- SrHfTeO6 in P312: r²SCAN mass density 6.12 g/cm^3, formation energy ΔEcp relative to the most competing phases 14 meV/atom, E_coh 5.61 eV atom⁻¹
- NaMoO2 (sodium molybdenum oxide) in C2/c: r²SCAN mass density 5.85 g/cm^3, E_coh 4.96 eV atom⁻¹
- CsCrF5 (cesium chromium fluoride) in Immm: r2SCAN+U mass density 4.00 g/cm^3, formation energy ΔEcp relative to the most competing phases 44 meV/atom
- CsCr3O8 (cesium chromium oxide) in C2/m: r²SCAN mass density 3.48 g/cm^3, formation energy ΔEcp relative to the most competing phases -31 meV/atom, E_coh 4.90 eV atom⁻¹
- NaGaTe2 (sodium gallium telluride) in I4/mcm: r²SCAN mass density 4.96 g/cm^3, formation energy ΔEcp relative to the most competing phases 8 meV/atom, E_coh 2.83 eV atom⁻¹
- HgBr2 in Pnma: r2SCAN+D4 mass density 6.17 g/cm^3 [expt.: HgBr2 (rhombic, Cmc21): density 6.109 g/cm³ (298 K)]
- Mn2FeO4 (manganese iron oxide) in C2/c: r²SCAN mass density 4.99 g/cm^3
- K2NiPdF6 in P4/mbm: r2SCAN+U mass density 4.24 g/cm^3, formation energy ΔEcp relative to the most competing phases 7 meV/atom
- KTlO (potassium thallium oxide) in C2/m: r2SCAN+rVV10 mass density 6.33 g/cm^3, formation energy ΔEcp relative to the most competing phases -95 meV/atom, E_coh 3.17 eV atom⁻¹
- Ce3Si4 (cerium silicide) in Immm: r²SCAN mass density 5.62 g/cm^3, formation energy ΔEcp relative to the most competing phases -14 meV/atom, E_coh 5.11 eV atom⁻¹, density of states at the Fermi level 0.97 per eV per atom
- NaPt2S3 in R-3m: r2SCAN+rVV10 mass density 7.02 g/cm^3, E_coh 4.47 eV atom⁻¹
- Ti2TaZnC2 (titanium tantalum zinc carbide) in P6_3/mmc: r²SCAN mass density 7.85 g/cm^3, density of states at the Fermi level 0.443 per eV per atom
- LiNi2FeO4 in P4/mmm: r2SCAN+U mass density 5.73 g/cm^3, formation energy ΔEcp relative to the most competing phases 60 meV/atom
- Cs2MnI4 (cesium manganese iodide) in I-42m: r2SCAN+U+rVV10 mass density 4.25 g/cm^3, formation energy ΔEcp relative to the most competing phases 50 meV/atom
- ClRhTe in P2/m, spin polarization neglected: r2SCAN+rVV10 mass density 6.31 g/cm^3, E_coh 3.64 eV atom⁻¹, density of states at the Fermi level 0.811 per eV per atom
- Cs2HgRhF6 in Fm-3m: r²SCAN mass density 6.21 g/cm^3, E_coh 3.44 eV atom⁻¹, density of states at the Fermi level 0.27 per eV per atom